[r2SCAN] amorphous ternary oxide containing gallium and zinc in a mole ratio of 2 to 1, O atom (bonded to 3 Ga and 1 Zn at 1.90 to 2.05 Å), defect-free, quenched sample 4 (remark: such values missed their lab check; a learned potential made the glass): ¹⁷O NMR quadrupolar coupling parameter C_Q = 1.99 MHz, quadrupolar asymmetry parameter ηQ = 0.70
[r2SCAN] Hf in P63/mmc, F trapped at a vacancy, F next to 3 Hf (remark: rough, from a coarse k-mesh): relaxation volume ΔV_rel = -2.4 Å3
[r2SCAN+rVV10] SiMe3(NMe2) adsorbed on Ge(111), with one Cl on each top Ge atom, coverage 0.80 per nm², intact: Bader charge on the adsorbate (net, positive for electron loss) = 0.09 e, ΔE_vac on adsorption = -0.37 eV
[HSE06] luzonite Ga0.75Al0.25As in P-43m, No. 215, point defect Na_Ga, an ordered alloy: emission FWHM at 300 K for electron capture in charge state -1 = 0.26 eV
[r2SCAN] a Ga dangling bond (backed by three N) with added OH near the interface of SiO2 on the polar faces of GaN, 0.7 Å into the GaN from interface 1, the Ga face, (0001), of GaN against SiO2 (remark: one site in one model; the site was built around H, so may be tight; a lower structure may be missing; the passivant also bonds to other atoms; its depth differs with its charge; not checked against measurements): Eb(OH) relative to the isolated OH radical, Eb > 0 if bound, EF = EV of GaN = 2.35 eV, energy released on binding a free OH radical, Fermi level at the middle of the GaN band gap = 3.53 eV
[RPBE//rev-vdW-DF2] reaction H2* + F* → HF* + H* on Ru/Si-terminated CsCl-type RuSi(110) precovered with 15.4 F per nm², 0.97 nm² cell (remark: not checked against measurements; the surface itself rearranges; the layer rearranges into a lower form than its reference; an adsorbed state may be short-lived; the layer has a lower arrangement that the search missed; the search may have missed a lower arrangement of the layer; may include a further rebuilding of the surface; the layer is metastable): ΔE_rxn (species adsorbed separately) = -1.34 eV
[LAK on r2SCAN geometries] amorphous InGaZnO_x (In/Ga/Zn molar ratio 2/3/1), O atom (bonded to 1 In and 2 Ga; 3.58 Å from the defect) at interstitial H (charge -1; as H on metal; nearest metals Ga at 1.6 Å, Ga at 2.3 Å, Ga at 2.5 Å, Ga at 2.7 Å and Ga at 3.0 Å) (remark: such values missed their lab check; a learned potential made the glass; usually not the lowest form at this charge): ¹⁷O NMR quadrupolar coupling parameter C_Q = 4.90 MHz
[r2SCAN+rVV10//rev-vdW-DF2] the reaction Ir(MeCp)(cod)* → Ir(cyclo[C(CH2)CHCHCHCH])(cod)* + H* on Ir(111) precovered with 5.6 NH per nm², 1.61 nm² cell, cod: 1,5-cyclooctadiene (remark: the same calculation in rev-vdW-DF2 missed its lab check on clean surfaces' barriers; the layer has a lower arrangement that the search missed; the barrier may be too high, as the path starts above the reactants' lowest state; the search may have missed a lower arrangement of the layer; it binds differently on the clean surface): coverage-induced shift of the transition-state energy from its clean-surface value, both relative to the gas phase = 0.85 eV
[r2SCAN+rVV10] hydroxylated anatase TiO2 (001) facet with 4.7 singly coordinated OH groups per nm², C atom (bonded to 3 H and C) of intact adsorbed BuPO3H2, coverage 0.78 per nm² (remark: the real surface's full reconstruction is left out): carbon–hydrogen bond length = 1.09 Å, bond distance R(C–C) = 1.52 Å, height h above the top non-H atom of the adsorbate-free slab = 2.8 Å
[DD-RSH-CAM] tetragonal ordered AlSb0.5As0.5 in P-4m2, No. 115, point defect H_i, an ordered alloy (remark: a lower state may be missing; this method missed its lab check): highest stable charge state = 1 e, lowest thermodynamically stable charge state = -1 e
[HSE06] O_i point defect near the interface of a-Al2O3 on a-In3GaZn2O8, 3.4 Å into the amorphous In3GaZn2O8 from interface 2, bonded to 1 In + 1 O + 1 Zn at charge 0, bonded to 1 In + 2 Zn at charge -2 (remark: one site in one model; a metastable level; the glass itself may hold the carrier; the defect moves or rebonds away from this site; not converged with the cell's size; its depth differs with its charge; this method missed its lab check): (-1/-2) charge transition level above the VBM of amorphous In3GaZn2O8 = 0.78 eV, trap level (-1/-2) below EC of a-In3GaZn2O8 = 1.48 eV, (-1/-2) charge transition level above the VBM of amorphous Al2O3 = 1.27 eV, trap level (-1/-2) below EC of a-Al2O3 = 4.17 eV
[HSE06] ordered Hf0.5Zr0.5O2 in Pc, No. 7, La_Zr-N_O complex, an ordered alloy, in its lowest form at each charge (remark: its two charges lie on unlike sites or axes; not checked against measurements): (+/0) defect level above the top of the valence band = 1.93 eV, pressure coefficient of the (+1/0) transition level relative to the valence band maximum = -31 meV/GPa, pressure coefficient of the (+1/0) transition level relative to the conduction band, as depth below the CBM = 42 meV/GPa
[rev-vdW-DF2] Al(CH3)2Cl* → Al(CH3)2* + Cl* on Al-terminated RuAl(100) with 14.9 Al/nm² preadsorbed, 1.07 nm² cell (remark: the layer is metastable): Al–Cl distance in the transition state, breaking bond = 3.35 Å, modulus of the imaginary harmonic frequency of the transition structure on a rigid slab = 67 cm-1, q_ads(TS), net Bader charge = -0.32 e, ZPE(TS) − ZPE(reactant state) = -0.02 eV
[RPBE] single Sn adatom on bare CoSi2(111), ending in a Si-Co-Si trilayer (remark: the same calculation in r2SCAN+rVV10 missed its lab check on metal adatoms): E_ads (vs. isolated atom, negative = bound) = -3.865 eV
[r2SCAN+rVV10] polar orthorhombic (Pca21) HfO2 with La on 6.25% of the cation sites and Nb on 6.25% of the cation sites, (001) film at -2% biaxial strain, one quasi-random Hf28La2Nb2O64 cell, uniform polarization reversal through the tetragonal structure: transition-state volume per cation = 32.91 Å3, computed band gap Eg (at the transition state) = 3.6 eV
[LAK on r2SCAN geometries] amorphous InGaZnO_x (In/Ga/Zn molar ratio 1/2/1), In atom (bonded to 6 O; 3.53 Å from the defect) at interstitial H (charge -1; as a hydroxyl; nearest metals Ga at 2.4 Å, Ga at 2.5 Å, In at 3.1 Å, Ga at 3.3 Å and Ga at 3.3 Å) (remark: such values missed their lab check, which had only other elements; a learned potential made the glass; metals trap two of the electrons, and in HSE06 such forms are almost never as stable as charge +1; includes a lasting rearrangement of the glass): ¹¹⁵In nuclear quadrupole coupling constant (C_Q) = -200 MHz
[B3LYP-D4/C-PCM] second transition state in the aqueous oxidation of the Si-Si bond of SiH3-SiH3 (a cluster model of silicon) by H2O2, 2 further explicit waters, etchant at 1 mol/L, multistep oxidation; at this point: Si-O forms, Si-Si breaks and O-O breaks: Si–Si distance to the leaving group = 2.404 Å, magnitude of the imaginary vibrational frequency = 300 cm-1, bond-forming Si–O distance = 2.688 Å, attack angle relative to the bond to the leaving group = 43 deg
[RPBE//rev-vdW-DF2] reaction MoF5* + SiCl3* → MoF4* + SiCl3F* on Mo/Si-terminated tetragonal MoSi2(110) (remark: this method puts whole depositions too far uphill): ΔE_rxn (species adsorbed separately) = -0.87 eV
[r2SCAN+rVV10 with HSE06 band edges] stibnite S3Sb2 in Pnma, No. 62, point defect As_i (remark: a lower state may be missing; a charge may not be stable): highest stable charge state = 5 e
[r2SCAN ΔSCF on r2SCAN+rVV10 geometries] hydroxylated β-Ga2O3(010), with 5.8 terminal OH and 5.8 bridging OH per nm², surface O atom (bonded to Ga, and to Mo of the adsorbate; 1.7 Å below the adsorbate-free surface's top heavy atom) beside intact adsorbed MoF6, coverage 0.73 per nm² (remark: its lab check passed, but had no case like this; at best metastable, as a reacted form is lower; a bond of the surface opens): initial-state part of BE(O 1s) − BE(substrate O 1s) = 1.93 eV
[r2SCAN ΔSCF on r2SCAN+rVV10 geometries] bare C54-TiSi2(001), surface Ti atom (bonded to 8 Si, and to S of the adsorbate; level with the adsorbate-free surface's top heavy atom) beside reacted SO2 (split into 2 × O (on Si and Ti) and S (on Si and Ti)), coverage 0.64 per nm² (remark: its lab check passed, but had no case like this; the thin slab distorts; the surface is metastable, as it has a lower form; its calibration, in a metal, may not carry over; other products may be lower): Ti 2p3/2 BE (vs. EF, one-point calibration to experiment) = 453.97 eV
[r2SCAN] glassy In2O3, In atom (bonded to 6 O at 2.12 to 2.53 Å), defect-free, quenched sample 5 (remark: such values missed their lab check, which had only other elements; a learned potential made the glass): ¹¹⁵In nuclear quadrupole coupling constant (C_Q) = -153 MHz, quadrupolar asymmetry parameter ηQ = 0.74
[r2SCAN+rVV10] GeS2 with an amorphous structure, one CH4 molecule, at one cell's bottleneck, centred 2.38 Å from the nearest atom of the undisturbed glass, closest contact H to S 2.37 Å (remark: a learned potential made the glass; the top is approximate, as no saddle converged): hopping distance for the barrier crossing = 3.4 Å, largest net atomic displacement in the glass network on barrier crossing = 3.1 Å, activation energy for that single hop out of the shallower well (coarser computational settings) = 0.10 eV, saddle-point energy of that single hop relative to its lower-energy endpoint (lower-precision settings) = 1.05 eV
[r2SCAN molecular dynamics] H/Si(100)-(2×1) (1 H per dimer atom, then H → Br at 0.8 nm⁻²), recoil ejection of SiBr from the surface, kick along the outward normal to the group SiBr as a whole, which has 3 Si-Si bonds to the surface and whose Si lies 2.08 Å below the highest atom, 1.18 nm² cell at 0 K, one trajectory after a recoil of 19.06 eV, the departing fragment being the kicked atoms with any ligands that hung on them, less any that have broken away: fragment magnetic moment from atomic-sphere integration, t = 72.03 fs = 0.00 Bohr magnetons, fragment magnetic moment from atomic-sphere integration, t = 85.81 fs = 0.00 Bohr magnetons, fragment magnetic moment from atomic-sphere integration, t = 98.13 fs = 0.03 Bohr magnetons